- ZnSnSeTe, isolated sheet: hybrid DFT (HSE06) calculated widest gap near the Fermi level 2.033 eV, calculated gap between filled and empty levels 2.033 eV